monoclinic GaAgLiBr$_{5}$ (C2/c, #15) by r2SCAN+rVV10 → mean atoms-in-molecules (AIM) charge on Li 0.91 e, mean atoms-in-molecules (AIM) charge on Ag 0.53 e, mean atoms-in-molecules (AIM) charge on Ga 1.40 e, mean atoms-in-molecules (AIM) charge on Br -0.57 e
orthorhombic InMgBa (Imm2, #44) by DFT (r2SCAN) → μ$_{0M}$ 0.023 T, spin polarization at E$_{F}$ 55 %
orthorhombic RuCoLa (Imma, #74) by DFT (r2SCAN) → worst-axis resistivity scaling figure of merit ρ$_{0}$ × λ 22.7 ×10⁻¹⁶ Ω m², charge-current spin polarization P$_{j}$ -23 %
trigonal In$_{4}$Sr$_{3}$Ba$_{2}$ (P$\bar{3}$m1, #164) by DFT (r2SCAN) → Ba 5p electron count per atom (filled states) 6.0, occupied Ba 5p band center relative to the Fermi level -14.14 eV, In 5s electron count per atom (filled states) 1.6, occupied In 5s band center relative to the Fermi level -5.15 eV, In 5p electron count per atom (filled states) 2.8, occupied In 5p band center relative to the Fermi level -1.18 eV
tetragonal Sn$_{4}$ZnMn (I4/mcm, #140) by DFT (r2SCAN) → mean atoms-in-molecules (AIM) charge on Mn 0.32 e, mean atoms-in-molecules (AIM) charge on Zn 0.01 e, mean atoms-in-molecules (AIM) charge on Sn -0.08 e
tetragonal RhFeSr$_{3}$O$_{7}$ (I4mm, #107) by r2SCAN+U → mean Sr Bader volume 16.0 Å3, mean Fe Bader volume 6.9 Å3, mean Rh Bader volume 10.0 Å3, mean O Bader volume 12.7 Å3
W2Ru5Ir (Amm2) by DFT (r2SCAN) → E$_{f}$ -0.15 eV/atom
orthorhombic ZnPt$_{2}$Co (Pmmm, #47) by DFT (r2SCAN) → cobalt site moment 2.21 Bohr magnetons, platinum site moment 0.20 Bohr magnetons
monoclinic Pt$_{2}$La$_{5}$Ge$_{5}$ (C2/m, #12) by DFT (r2SCAN) → imaginary part of the interband dielectric function at 3 eV 13, imaginary part of the interband dielectric function at 5 eV 8.3
rhombohedral SnCu$_{4}$P$_{10}$ (R3m, #160) by DFT (r2SCAN) → d$_{NN}$(P–P) 2.18 angstrom, d$_{NN}$(Cu–P) 2.23 angstrom, d$_{NN}$(Sn–P) 2.74 angstrom
NiRu2PtAl4 (R-3m) by DFT (r2SCAN) → reflectivity for light of wavelength 450 nm 42 %, reflectivity for light of wavelength 550 nm 47 %, reflectivity for light of wavelength 633 nm 49 %, reflectivity for light of wavelength 650 nm 49 %
cubic HgKF$_{3}$ (Pm$\bar{3}$m, #221) by DFT (r2SCAN) → Pugh's ductility index (B/G) 4.42, compressional wave velocity 3.83 km/s, transverse sound velocity 1.60 km/s, mean sound speed 1.81 km/s, Debye temperature T$_{D}$ 204 K, κ$_{ph}$,min 0.56 W m-1 K-1
trigonal Al$_{2}$Cu$_{3}$PdZr$_{2}$ (P3m1, #156) by DFT (r2SCAN) (remark: metallic, and in good metals electrons carry most of the heat) → Wiedemann–Franz estimate of κ$_{e}$ at T = 300 K 26 W m-1 K-1, Pugh's ductility index (B/G) 2.04, compressional wave velocity 5.79 km/s, transverse sound velocity 3.15 km/s, mean sound speed 3.51 km/s, Debye temperature T$_{D}$ 417 K, κ$_{ph}$,min 1.1 W m-1 K-1
rhombohedral GaIn$_{2}$Au (R3m, #160) by DFT (r2SCAN) → intraband plasma frequency 7.48 eV, v$_{F}$,rms 12.1 ×10⁵ m/s, bulk resistivity × electron mean free path 10.9 ×10⁻¹⁶ Ω m², lowest free-carrier plasma energy 7.18 eV, largest principal plasma frequency 8.06 eV, best-axis ρλ 9.81 ×10⁻¹⁶ Ω m²
orthorhombic RhY$_{2}$P (Amm2, #38) by DFT (r2SCAN) → Fermi-level density of states 0.16 per eV per atom
triclinic C$_{15}$H$_{14}$O$_{2}$ (P$\bar{1}$, #2) by r2SCAN+rVV10 → elastic constant C$_{45}$ 0.4 GPa, elastic constant C$_{46}$ 0.3 GPa, elastic constant C$_{56}$ 1.1 GPa
monoclinic ZrMn$_{2}$Tl$_{2}$S$_{4}$ (C2/m, #12) by DFT (r2SCAN) → Mn-site μ$_{spin}$ magnitude (incl. SOC) 3.72 Bohr magnetons, Zr-site μ$_{spin}$ magnitude (incl. SOC) 0.48 Bohr magnetons
tetragonal Cu$_{4}$Pd$_{8}$Y (I4/mmm, #139) by DFT (r2SCAN) → reflectivity for light of wavelength 450 nm 54 %, reflectivity for light of wavelength 550 nm 55 %, reflectivity for light of wavelength 633 nm 58 %, reflectivity for light of wavelength 650 nm 58 %
orthorhombic PuAgCsSe$_{3}$ (Cmcm, #63) by r2SCAN+rVV10 → Pu-site μ$_{spin}$ magnitude (incl. SOC) 4.07 Bohr magnetons
tetragonal AlInCa$_{2}$ (P4/mmm, #123) by DFT (r2SCAN) → CIELAB lightness L* 80, CIELAB a* (+ red, − green) 8, b* (CIELAB color) -5, C* (CIELAB color) 9
hexagonal Ti$_{5}$SiSb$_{3}$ (P6$_{3}$/mcm, #193), 121Sb Mössbauer resonance by DFT (r2SCAN) → Sb Mössbauer isomer shift with respect to InSb 1.81 mm/s, antimony nuclear quadrupole coupling e²Qq 4.52 mm/s, zz component of the Sb electric-field-gradient tensor in its principal axis system -10.3 ×10²¹ V/m², (V$_{xx}$ − V$_{yy}$)/V$_{zz}$ at the Sb site 0.66
orthorhombic NiLa$_{5}$ (Cmcm, #63) by DFT (r2SCAN) → Fermi-level density of states 0.93 per eV per atom
K2Cu3CdF12 (R-3m) by hybrid DFT (HSE06) → calculated band gap in one spin channel 2.23 eV
Sr2InTcO6 (P21/c) by DFT (r2SCAN) → mean atomic volume 13.1 Å³ per atom
tetragonal PdRh$_{2}$V (P4/mmm, #123) by DFT (r2SCAN) → CIELAB lightness L* 88, CIELAB a* (+ red, − green) -1, b* (CIELAB color) 0.00, C* (CIELAB color) 1
orthorhombic BaAs$_{2}$Te$_{4}$ (Fdd2, #43) by r2SCAN+rVV10 → mean atoms-in-molecules (AIM) charge on Ba 1.42 e, mean atoms-in-molecules (AIM) charge on As -0.02 e, mean atoms-in-molecules (AIM) charge on Te -0.35 e
triclinic MgB$_{3}$O$_{3}$(OH)$_{5}$·5H$_{2}$O (P$\bar{1}$, #2) by r2SCAN+rVV10 → modulus of rigidity 20.7 GPa, modulus of elasticity 53.7 GPa, Poisson's coefficient ν 0.30, density 1.94 g cm⁻³, bulk modulus B 43.3 GPa, universal elastic anisotropy (A$_{U}$) 1.2; vs lab value: density = 1.8 g/cm³ (kurnakovite)
CaMg2Rh (Pnma) by DFT (r2SCAN) → calculated bandgap 0.00 eV
monoclinic NiLaC$_{2}$ (Cc, #9) by DFT (r2SCAN) → mean atoms-in-molecules (AIM) charge on La 1.63 e, mean atoms-in-molecules (AIM) charge on Ni 0.13 e, mean atoms-in-molecules (AIM) charge on C -0.88 e
cubic MnCr (Pm$\bar{3}$m, #221) by DFT (r2SCAN) → imaginary part of the interband dielectric function at 0.5 eV 18, imaginary part of the interband dielectric function at 0.75 eV 3.1, imaginary part of the interband dielectric function at 1 eV 4.9, imaginary part of the interband dielectric function at 1.25 eV 7.9, imaginary part of the interband dielectric function at 1.5 eV 13, imaginary part of the interband dielectric function at 2 eV 9.8
monoclinic UAg$_{2}$K$_{2}$S$_{4}$ (C2/m, #12) by DFT (r2SCAN) → hole effective mass along the b axis 0.91 m_e, effective hole mass along a direction tilted 22° from the normal to the a–b plane 9.6 m_e, hole effective mass along [10$\bar{1}$] 32 m_e
monoclinic CoNi$_{5}$Br$_{12}$ (C2/m, #12) by r2SCAN+U+rVV10 → E$_{f}$ -0.67 eV/atom